Computed values

| compound | system | theory | remark | diffusion barrier of the Ag_RhV_Rh pair along [-101] [eV] | diffusion barrier of the Ag_RhV_Rh pair along [1-21] [eV] |
|---|---|---|---|---|---|
| diffusion of Ag along the Rh(111)–α-Al2O3(0001) coincidence boundary, Al2O3 being Al-terminated | near-coincidence 3:1 cell, rotated through 30°, Al2O3 layer under -2.2% and -2.2% in-plane strain | r2SCAN meta-GGA | this method missed its lab check; an idealized interface; the cell's two interfaces act on each other across the thin layer | 1.74 | 1.74 |